DFT results

We ran PET-MAD-S 1.6 (machine-learned potential) on a neutral aluminum antisite on the lanthanum site in Al3Ge2La3Rh (space group P31m) (27-atom supercell, referenced to the pure elements) and found that its formation energy is 2.02 eV.